Simulation summary

HSE06 gives Al₃SbAs₂ (space group P3̄m1) (P3m1 ordering, 17% unlike pairs) (remark: doubtful: it includes the strain energy of another functional's geometry) an energy relative to the P-3m1 order with 33% unlike pairs of 0.174 meV/atom.
HLE17 predicts that BiCr₂Te₆ (space group P3̄1m) (FM ordering) has a net magnetic moment of 0.55 μB per atom.
r2SCAN+rVV10 predicts that AlGaScN₃ (space group P3m1) (sheared by +1.8% between the [0001] and [112̄0] axes) has an energy relative to the unstrained cell of 1.292 meV/atom and a shear stress of 2.370 GPa.
r2SCAN+D3(BJ) gives C3H20N4S10 (space group Fmm2) (remark: doubtful) a hole mass (harmonic mean over directions) of 4.372 m_e.